crystal; symmetry; case; functional; result
Ag2 F1 Te2 Y1; Cmmm; lattice parameters set to Na₂YTe₂F values; PBEsol; average DOS within approximately ±0.2 eV of the Fermi level 0.188 states/eV per atom
Nb; -; 15 GPa; PBE; "average DOS within approximately ±0.2 eV of the Fermi level 1.427 states/eV per atom; Fermi-surface average of vF 5.908 10⁵ m/s"